{"formula": "B2Mg2NiRh5", "sg": "P4/mbm", "case": "neutral hydrogen at an interstitial site, periodic cell with 40 atoms", "xc": "r2SCAN meta-GGA", "average DOS within approximately ±0.4 eV of the Fermi level [states/eV per atom]": 0.454, "spin polarisation near the Fermi level [%]": -20.76, "net spin magnetisation per cell [Bohr magnetons]": 5.362, "max. atomic spin moment m_s [Bohr magnetons]": 1.030}
{"formula": "AsGa6Sb5", "sg": "R3", "case": "neutral vacancy on the antimony sublattice (site 2 of 3), periodic cell with 24 atoms", "xc": "N12", "computed energy gap between occupied and unoccupied states [eV]": 0.000}
{"formula": "BrHOSr", "sg": "C2/m", "case": "nitrogen substitutional on oxygen, substituted fraction x = 1/8", "xc": "GW (G0W0 from r²SCAN)", "computed energy gap between occupied and unoccupied states [eV]": 3.792}
{"formula": "Co2InMn", "sg": "Fm-3m", "xc": "DFT-LDA", "atomic volume [Å³/atom]": 12.3}